DFT results

compound	symmetry	case	method	atomic volume [Å3/atom]
W3Mo2Si10	Fmmm	under uniaxial strain of +4.5% in the [100] direction	DFT (PBEsol)	13.8